{"compound": "ZnTi6N4", "space_group": "Cmcm", "method": "r2SCAN+rVV10", "mass density [g/cm3]": 5.53, "ΔE vs. competing phases [meV per atom]": 23, "cohesive energy [eV per atom]": 6.17, "density of states at the Fermi level [per eV per atom]": 0.46}
{"compound": "antiperovskite Ca3GeN", "method": "r2SCANh", "mass density [g/cm3]": 3.12, "ΔE vs. competing phases [meV per atom]": 9}
{"compound": "NiRu5", "space_group": "P-62m", "method": "r2SCAN", "mass density [g/cm3]": 11.98, "ΔE vs. competing phases [meV per atom]": 54, "cohesive energy [eV per atom]": 5.96, "density of states at the Fermi level [per eV per atom]": 0.86}
{"compound": "Hf2Al3C4", "space_group": "P63/mmc", "method": "LDA", "mass density [g/cm3]": 7.90, "ΔE vs. competing phases [meV per atom]": -6, "density of states at the Fermi level [per eV per atom]": 0.10}
{"compound": "CaRh6SiAs3", "space_group": "P-6m2", "method": "r2SCAN", "mass density [g/cm3]": 9.06, "ΔE vs. competing phases [meV per atom]": -37, "cohesive energy [eV per atom]": 5.19, "density of states at the Fermi level [per eV per atom]": 0.43}
{"compound": "Sc5HfN6", "space_group": "C2/m", "method": "r2SCAN", "mass density [g/cm3]": 5.93, "ΔE vs. competing phases [meV per atom]": -12, "cohesive energy [eV per atom]": 6.80, "density of states at the Fermi level [per eV per atom]": 0.13}
{"compound": "Ba2PtAu", "space_group": "Amm2", "method": "r2SCAN", "mass density [g/cm3]": 8.79, "ΔE vs. competing phases [meV per atom]": 14, "cohesive energy [eV per atom]": 4.11, "density of states at the Fermi level [per eV per atom]": 0.54}
{"compound": "chalcopyrite copper gallium diselenide", "method": "r2SCAN", "mass density [g/cm3]": 5.55, "cohesive energy [eV per atom]": 3.52, "lab value": "density 5.56 g/cm³ (chalcopyrite), cohesive energy 3.456 eV per atom (mass spectrometry)"}
{"compound": "MnCo2Ga3", "space_group": "P-3m1", "method": "r2SCAN", "mass density [g/cm3]": 8.47, "ΔE vs. competing phases [meV per atom]": 92, "cohesive energy [eV per atom]": 3.67, "density of states at the Fermi level [per eV per atom]": 0.39}
{"compound": "SnAsTe3", "space_group": "R3m", "method": "rev-vdW-DF2", "mass density [g/cm3]": 6.44, "ΔE vs. competing phases [meV per atom]": 30, "density of states at the Fermi level [per eV per atom]": 0.55}
{"compound": "BaCu3O4", "space_group": "Cmmm", "method": "r2SCAN+rVV10", "mass density [g/cm3]": 5.55, "ΔE vs. competing phases [meV per atom]": 25, "cohesive energy [eV per atom]": 4.58}
{"compound": "LiPt", "space_group": "P-6m2", "method": "r2SCAN", "mass density [g/cm3]": 12.34, "ΔE vs. competing phases [meV per atom]": -72, "cohesive energy [eV per atom]": 4.27, "density of states at the Fermi level [per eV per atom]": 0.28}